Simulation summary

| compound | system | functional | remark | result |
|---|---|---|---|---|
| amorphous In-Zn oxide (In:Zn = 1:5) | O atom (neighbours Zn at 2.00 Å (which has 4 O), Zn at 2.11 Å (4 O), In at 2.15 Å (6 O), In at 2.21 Å (5 O)), defect-free, quenched sample 5, 1 eV broadening, energy scale calibrated to ZnO's measured peak | r²SCAN with a full core hole | such values missed their lab check; a learned potential made the glass | onset of the O K-edge absorption (where the cross-section reaches 0.25 Mb) 531.45 eV; centroid of the O K-edge absorption (over 528 to 548 eV) 538.16 eV; peak energy of the O K-edge absorption (1st of 3 peaks) 533.5 eV; peak energy of the O K-edge absorption (2nd of 3 peaks) 535.5 eV; peak energy of the O K-edge absorption (3rd of 3 peaks) 538.0 eV |
| amorphous In-Ga-Zn oxide (In:Ga:Zn = 2:1:3) | O atom (neighbours Ga at 1.84 Å (which has 4 O), Zn at 2.03 Å (4 O), In at 2.17 Å (6 O), In at 2.20 Å (6 O)), defect-free, quenched sample 3, 1 eV broadening, energy scale calibrated to ZnO's measured peak | r²SCAN with a full core hole | such values missed their lab check; a learned potential made the glass | onset of the O K-edge absorption (where the cross-section reaches 0.25 Mb) 532.50 eV; centroid of the O K-edge absorption (over 528 to 548 eV) 538.85 eV; peak energy of the O K-edge absorption (1st of 4 peaks) 534.2 eV; peak energy of the O K-edge absorption (2nd of 4 peaks) 537.6 eV; peak energy of the O K-edge absorption (3rd of 4 peaks) 540.2 eV; peak energy of the O K-edge absorption (4th of 4 peaks) 544.8 eV |
| amorphous 1:3:6 indium-gallium-zinc oxide | O atom (neighbours Zn at 1.95 Å (which has 4 O), Zn at 1.99 Å (4 O), Zn at 2.01 Å (4 O), Zn at 2.11 Å (4 O)), quenched, defect-free, sample ID 6, 1 eV broadening applied, energy calibrant: measured ZnO peak | r²SCAN with a full core hole | such values missed their lab check; a learned potential made the glass | onset of the O K-edge absorption (where the cross-section reaches 0.25 Mb) 532.08 eV; centroid of the O K-edge absorption (over 528 to 548 eV) 538.48 eV; peak energy of the O K-edge absorption (1st of 5 peaks) 534.4 eV; peak energy of the O K-edge absorption (2nd of 5 peaks) 536.8 eV; peak energy of the O K-edge absorption (3rd of 5 peaks) 540.4 eV; peak energy of the O K-edge absorption (4th of 5 peaks) 542.5 eV |
| amorphous 1:3:2 indium-gallium-zinc oxide | O atom (of a hydroxyl; neighbours Ga at 1.83 Å (which has 4 O), Zn at 1.92 Å (4 O); H at 0.981 Å; 0.98 Å from the defect) at interstitial H (charge +1; as a hydroxyl; nearest metals Ga at 2.4 Å, Zn at 2.6 Å, Ga at 2.7 Å, Ga at 2.9 Å and Zn at 3.0 Å), smeared by 1 eV, energy axis anchored to the peak position measured for ZnO | r²SCAN with half a core hole | such values missed their lab check; a learned potential made the glass | onset of the O K-edge absorption (where the cross-section reaches 0.25 Mb) 534.72 eV; centroid of the O K-edge absorption (over 528 to 548 eV) 540.60 eV; peak energy of the O K-edge absorption (the only peak) 539.2 eV |
| a-GaZnO (Ga:Zn = 2:1) | O atom (neighbours Ga at 1.84 Å (which has 5 O), Zn at 1.90 Å (4 O), Zn at 1.93 Å (3 O)), quenched, defect-free, sample ID 8, 1 eV broadening applied, energy calibrant: measured ZnO peak | LAK with a full core hole on r²SCAN geometries | such values missed their lab check; a learned potential made the glass | onset of the O K-edge absorption (where the cross-section reaches 0.25 Mb) 531.93 eV; centroid of the O K-edge absorption (over 528 to 548 eV) 538.74 eV; peak energy of the O K-edge absorption (1st of 2 peaks) 533.3 eV; peak energy of the O K-edge absorption (2nd of 2 peaks) 537.2 eV |
| a-InZnO (In:Zn = 1:1) | O atom (neighbours Zn at 1.92 Å (which has 4 O), In at 2.16 Å (6 O), In at 2.26 Å (5 O), In at 2.28 Å (6 O)), quenched, defect-free, sample ID 7, 1 eV broadening applied, energy calibrant: measured ZnO peak | LAK with a full core hole on r²SCAN geometries | such values missed their lab check; a learned potential made the glass | onset of the O K-edge absorption (where the cross-section reaches 0.25 Mb) 531.62 eV; centroid of the O K-edge absorption (over 528 to 548 eV) 538.38 eV; peak energy of the O K-edge absorption (1st of 3 peaks) 533.6 eV; peak energy of the O K-edge absorption (2nd of 3 peaks) 539.9 eV; peak energy of the O K-edge absorption (3rd of 3 peaks) 544.9 eV |
| a-InGaO (In:Ga = 2:1) | O atom (neighbours In at 2.03 Å (which has 5 O), In at 2.07 Å (6 O), In at 2.10 Å (6 O)), quenched, defect-free, sample ID 4, 1 eV broadening applied, energy calibrant: measured ZnO peak | LAK with a full core hole on r²SCAN geometries | such values missed their lab check; a learned potential made the glass | onset of the O K-edge absorption (where the cross-section reaches 0.25 Mb) 531.38 eV; centroid of the O K-edge absorption (over 528 to 548 eV) 538.28 eV; peak energy of the O K-edge absorption (1st of 3 peaks) 532.7 eV; peak energy of the O K-edge absorption (2nd of 3 peaks) 539.3 eV; peak energy of the O K-edge absorption (3rd of 3 peaks) 541.1 eV |
| a-InGaO (In:Ga = 1:5) | O atom (of a hydroxyl; neighbours Ga at 1.91 Å (which has 4 O), Ga at 1.95 Å (5 O); H at 0.992 Å; 0.99 Å from the defect) at interstitial H (charge +1; as a hydroxyl; nearest metals Ga at 2.3 Å, Ga at 2.5 Å, Ga at 2.6 Å, Ga at 2.7 Å and Ga at 2.9 Å), smeared by 1 eV, energy axis anchored to the peak position measured for ZnO | LAK with a full core hole on r²SCAN geometries | such values missed their lab check; a learned potential made the glass | onset of the O K-edge absorption (where the cross-section reaches 0.25 Mb) 534.28 eV; centroid of the O K-edge absorption (over 528 to 548 eV) 539.88 eV; peak energy of the O K-edge absorption (1st of 3 peaks) 535.8 eV; peak energy of the O K-edge absorption (2nd of 3 peaks) 538.3 eV; peak energy of the O K-edge absorption (3rd of 3 peaks) 541.4 eV |
| amorphous 1:1:2 indium-gallium-zinc oxide | O atom (neighbours Zn at 1.91 Å (which has 4 O), Zn at 1.93 Å (4 O), In at 2.06 Å (5 O)), quenched, defect-free, sample ID 7, 1 eV broadening applied, energy calibrant: measured ZnO peak | r²SCAN with a full core hole | such values missed their lab check; a learned potential made the glass | onset of the O K-edge absorption (where the cross-section reaches 0.25 Mb) 531.42 eV; centroid of the O K-edge absorption (over 528 to 548 eV) 538.70 eV; peak energy of the O K-edge absorption (1st of 4 peaks) 534.4 eV; peak energy of the O K-edge absorption (2nd of 4 peaks) 537.9 eV; peak energy of the O K-edge absorption (3rd of 4 peaks) 541.3 eV; peak energy of the O K-edge absorption (4th of 4 peaks) 547.1 eV |
| a-InGaO (In:Ga = 1:2) | O atom (neighbours Ga at 1.86 Å (which has 4 O), In at 2.09 Å (5 O), Ga at 2.12 Å (5 O), In at 2.26 Å (6 O)), quenched, defect-free, sample ID 4, 1 eV broadening applied, energy calibrant: measured ZnO peak | r²SCAN with half a core hole | such values missed their lab check; a learned potential made the glass | onset of the O K-edge absorption (where the cross-section reaches 0.25 Mb) 532.24 eV; centroid of the O K-edge absorption (over 528 to 548 eV) 539.16 eV; peak energy of the O K-edge absorption (1st of 4 peaks) 533.8 eV; peak energy of the O K-edge absorption (2nd of 4 peaks) 540.7 eV; peak energy of the O K-edge absorption (3rd of 4 peaks) 543.9 eV; peak energy of the O K-edge absorption (4th of 4 peaks) 546.1 eV |
| amorphous In-Zn oxide (In:Zn = 1:2) | O atom (neighbours Zn at 2.00 Å (which has 4 O), Zn at 2.05 Å (4 O), In at 2.20 Å (6 O), In at 2.22 Å (5 O)), defect-free, quenched sample 7, 1 eV broadening, energy scale calibrated to ZnO's measured peak | r²SCAN with a full core hole | such values missed their lab check; a learned potential made the glass | onset of the O K-edge absorption (where the cross-section reaches 0.25 Mb) 531.57 eV; centroid of the O K-edge absorption (over 528 to 548 eV) 538.43 eV; peak energy of the O K-edge absorption (1st of 3 peaks) 534.4 eV; peak energy of the O K-edge absorption (2nd of 3 peaks) 538.2 eV; peak energy of the O K-edge absorption (3rd of 3 peaks) 541.1 eV |
| amorphous InGaZnO4 (cooled at 3 K/ps) | O atom (neighbours Ga at 1.91 Å (which has 5 O), In at 2.07 Å (5 O), In at 2.12 Å (5 O); 2.42 Å from the defect) at an O vacancy (charge +2; the missing O was bonded to 3 In and 1 Zn; nearest metals In at 2.2 Å, In at 2.3 Å, In at 2.6 Å, Zn at 2.7 Å and Ga at 3.1 Å), 1 eV broadening, energy scale calibrated to ZnO's measured peak | LAK with a full core hole on r²SCAN geometries | such values missed their lab check; a learned potential made the glass | onset of the O K-edge absorption (where the cross-section reaches 0.25 Mb) 531.47 eV; centroid of the O K-edge absorption (over 528 to 548 eV) 538.38 eV; peak energy of the O K-edge absorption (1st of 5 peaks) 532.6 eV; peak energy of the O K-edge absorption (2nd of 5 peaks) 534.4 eV; peak energy of the O K-edge absorption (3rd of 5 peaks) 536.7 eV; peak energy of the O K-edge absorption (4th of 5 peaks) 538.2 eV |